Calculated properties

rhombohedral NaHoSe₂ (#166), (0001) slab, outermost layer a half-occupied layer of Na, subsurface Se
functional: r2SCAN+rVV10
surface energy: 0.62 J/m2

tetragonal Ba₂Nb₅O₉ (#123), (101) slab, outermost layer a half-occupied layer of NbO, subsurface BaNbO
functional: DFT (r2SCAN)
surface energy: 1.77 J/m2

CaGe(PO4)2 (C2/c), (100) surface, ending in half a plane of Ca over O
functional: DFT (r2SCAN)
surface energy: 0.89 J/m2

orthorhombic SrCaSn (#62), (100) slab, outermost layer Sr, subsurface Ca
functional: DFT (r2SCAN)
surface energy: 0.64 J/m2

M-diniobium pentoxide, (110) slab, outermost layer 4 O, subsurface 3 O
functional: DFT (r2SCAN)
surface energy: 0.51 J/m2

Ga3AlP4 (P-43m), (100) surface, ending in half a plane of Ga over 2 P
functional: DFT (r2SCAN)
surface energy: 1.24 J/m2

Ni3C (R-3c), (10-10) surface, ending in Ni3C over Ni3C
functional: DFT (r2SCAN)
surface energy: 2.32 J/m2

monoclinic boron disulfide (#14), (101̄) slab, outermost layer S (out of BS), subsurface 2 S, B (out of BS), S, B, B, S and BS
functional: r2SCAN+rVV10
surface energy: 0.17 J/m2

beta-NiB₄O₇, (110) slab, outermost layer BO, subsurface 3 O
functional: r2SCAN+U
surface energy: 0.65 J/m2

NiPtO3 (R-3), (0001) surface, ending in Ni over 3 O
functional: r2SCAN+U
surface energy: 0.89 J/m2

tetragonal Y₂Pd₅Si₂ (#123), (101) slab, outermost layer a half-occupied layer of YPd, subsurface Pd
functional: DFT (r2SCAN)
surface energy: 1.76 J/m2

LuCu2 (Imma), (001) surface, ending in Lu over 2 Cu
functional: DFT (r2SCAN)
surface energy: 1.67 J/m2

columbite-type nickel(II) niobate, (100) slab, outermost layer O, subsurface Nb
functional: r2SCAN+U
surface energy: 1.33 J/m2

trigonal Sn₃Te₂Se (#164), (0001) slab, outermost layer a half-occupied layer of Se, subsurface Sn
functional: r2SCAN+rVV10
surface energy: 0.41 J/m2

rhombohedral lithium antimony hexafluoride (#148), (011̄2) slab, outermost layer F, subsurface 2 F
functional: DFT (r2SCAN)
surface energy: 0.16 J/m2

orthorhombic KY₂CuS₄ (#63), (001) slab, outermost layer a half-occupied layer of KCuS, subsurface S
functional: DFT (r2SCAN)
surface energy: 0.57 J/m2